crystal; method; smallest cross-interface atomic separation [angstrom]; dipole potential step across the interface [eV]
P4/mbm Mo3B2(100) on Fm-3m CaO(100); r2SCAN+rVV10; 2.07; 2.46
I4/mmm TiAl3(001) on F-43m ZnS(100), coincidence cell 2; r2SCAN+rVV10; 2.58; 0.0430